According to the bands' velocities (r2SCAN, with PBEsol's spin-orbit correction), Hf4InN3 [P-6m2] (spin-orbit: if heavy) has a r²SCAN intraband plasma frequency with spin-orbit coupling correction, if any of 2.00 eV. At the the bands' velocities (r2SCAN, with PBEsol's spin-orbit correction) level, Sn2MgAs2 [R-3m] shows a r²SCAN intraband plasma frequency with spin-orbit coupling correction, if any of 3.56 eV. At the the bands' velocities (r2SCAN, with PBEsol's spin-orbit correction) level, Y2CuSn6 [Cmmm] shows a r²SCAN intraband plasma frequency with spin-orbit coupling correction, if any of 4.23 eV. At the the bands' velocities (r2SCAN, with PBEsol's spin-orbit correction) level, PtLi [P-6m2] shows a r²SCAN intraband plasma frequency with spin-orbit coupling correction, if any of 6.41 eV.